hybrid DFT (HSE06) predicts that a two-dimensional crystal of WMoTe<sub>4</sub> has a computed bandgap of 1.6 eV.
WC predicts that anatase-type ZrO<sub>2</sub> [I4<sub>1</sub>/amd, tetragonal] has a computed bandgap of 3.9 eV. When ZrO2 (phase not stated) is measured, the band gap is 5.8 eV.
DFT-PBE predicts that SrLaGaO4 [I4mm] (on the lattice of SrYGaO4) has a computed bandgap of 3.3 eV.
DFT (LDA) predicts that CoNi2Si6 [P-3m1] (+4.5% shear strain between [1-100] and [0001]) has a computed bandgap of 0.0 eV.
GFN1-xTB (tight binding) gives ScB7N8 [Cm] (+3% uniaxial strain along [010]) a computed bandgap of 0.6 eV.
rSCAN predicts that PtGe<sub>2</sub> [I4/mmm, tetragonal] has a computed bandgap of 0.0 eV. When PtGe2 (Pnnm) is measured, the band gap is 0 eV (metallic, no gap).
hybrid DFT (HSE06) predicts that Sr<sub>2</sub>HfZrO<sub>6</sub> [I4/m, tetragonal] (-0.8% biaxial strain in the (001) plane) has a computed bandgap of 5.6 eV.
DFT (LDA) predicts that InAlS<sub>3</sub> [P6<sub>3</sub>/mmc, hexagonal] has a computed bandgap of 1.0 eV.